DFT (r2SCAN) predicts that Sn at the W position (Sn_{W}) in Rh₃W [P6₃/mmc] (1 out of 6) has a lattice constant a of 5.475 Å, a lattice constant c of 4.375 Å, a mean distance from the doped site to its 12 nearest neighbours of 2.764 Å and a change in volume per atom of 1.103 %.
DFT-PBEsol gives BiPd₄P [Cm] (remark: doubtful: the cell and its end members may not have kept one structure) an energy of mixing from Pd2P and Pd2Bi in the Cmc21 structure of 14.51 meV/atom.
TASK predicts that Pt₂Pd₄Mg₂B [I4/mmm] has a calculated band gap of 0.0 eV.
DFT-PBEsol predicts that Pt at the Pd position (Pt_{Pd}) (site 2 of 4) in BiCu₂Pd₉ [P4/mmm] (1 out of 18) has a substitution energy of -0.1 eV.